## MoO₂F₂ [Pmc2₁]
r2SCAN+rVV10 results
remark: elastically unstable
density: 2.81 g/cm³
lab value: MoO2F2 (phase not stated): density = 3.494 g/cm³ (298 K)

## C₁₈H₃₈N₄O₈ [P1̄]
r2SCAN+rVV10 results
energy of formation: -0.44 eV per atom

## CrSnSe3 [R-3]
r2SCAN + spin-orbit coupling results
magnetic anisotropy constant: -0.14 MJ/m³
magnetic anisotropy energy: -0.11 meV per magnetic atom
spin magnetisation: 0.24 T

## Pt₄Cu₃Ga [P4/mmm]
r²SCAN results
states at the Fermi level per eV per atom of its element (Pt 5d): 0.13
states at the Fermi level per eV per atom of its element (Cu 3d): 0.13
states at the Fermi level per eV per atom of its element (Ga 4s): 0.032
states at the Fermi level per eV per atom of its element (Ga 4p): 0.16

## C₂H₆N₄O [P2₁/c]
r2SCAN+rVV10 shifted to the HSE06 gap results
refractive index at 589 nm (at 31° from a): 1.48
refractive index at 589 nm (at 33° from c): 1.78
refractive index at 589 nm (along b): 1.81

## ordered LiIn₀.₅Ga₀.₅O₂ [P2/m]
HSE06 results
calculated band gap: 4.55 eV

## ordered LaPt₃Sn₀.₅Si₀.₅ [Pmmn]
r²SCAN results
states at the Fermi level per eV per atom of its element (La 5d): 0.54
states at the Fermi level per eV per atom of its element (La 4f): 0.067
states at the Fermi level per eV per atom of its element (Pt 5d): 0.34
states at the Fermi level per eV per atom of its element (Sn 5s): 0.054
states at the Fermi level per eV per atom of its element (Sn 5p): 0.67
states at the Fermi level per eV per atom of its element (Si 3p): 0.44

## Rb3CaPb2Br9 [P-3m1]
r2SCAN+rVV10 results
calculated least direct gap with spin-orbit coupling: 2.34 eV

## Ba₃Sr₂CaS₆ [C2/m]
r2SCAN+rVV10 results
elastic constant (C46): 11.9 GPa

## CuCoO₃ [R3̄]
r2SCAN+U results
electron density of states mass: 13 m_e
effective density of conduction states at 300 K: 1.2e+21 per cm³
distance to the next conduction band of its spin: 0.11 eV
hole mass: 3.0 m_e
hole density of states mass: 10 m_e
effective density of valence states at 300 K: 8.4e+20 per cm³

## Ti₂Mn₃Ge [P6₃/mmc]
r²SCAN results
electrons per atom (filled shells, Ge 4p): 3.4
band centre from the Fermi level (filled shells, Ge 4p): -3.81 eV

## NiPtIrO₆ [P3̄1c]
r2SCAN+U results
bulk modulus: 154 GPa